First-principles data

DFT (PBEsol) gives B-site C in IrNi₂InB [P2/m] (1 of 6 replaced) a lattice constant a of 3.926 Å, a lattice constant b of 3.926 Å, a lattice constant c of 4.038 Å, a mean distance from the doped site to its 6 nearest neighbours of 1.943 Å and a change in volume per atom of -0.311 %.
HSE06 hybrid DFT gives the (010) surface of In5N2P3 [Cm] (7.8 Å film) a calculated smallest direct gap of 1.629 eV.
GAM gives the (110) surface of K2LiGaAs2 [Cmce] (4.8 Å film) (remark: doubtful: it includes the strain energy of another functional's geometry) a surface energy of 0.30 J/m².
HSE06 hybrid DFT gives Mg₂ScZn [I4/mmm] a calculated band gap of 0.00 eV.
HSE06 hybrid DFT predicts that Sn₄P₅N₃ [R3] (remark: doubtful: it includes the strain energy of another functional's geometry) has an energy of mixing from SnN2 and SnP2 in the Pa-3 structure of 91.38 meV/atom.
r²SCAN+SOC predicts that a (110)-oriented W₃RuIr₂ surface [P4/mmm] (7.8 Å thick) has a work function of 4.82 eV.
PET-MAD-S 1.6 (machine-learned potential) gives a (001)-oriented KMnO₄ surface [Pnma] (3.7 Å thick) a surface energy of 0.18 J/m².
HSE06 hybrid DFT predicts that a (010)-oriented ordered PbS₀.₆Te₀.₄ surface [R3̄m] (6.5 Å thick) has an electron affinity of 4.23 eV.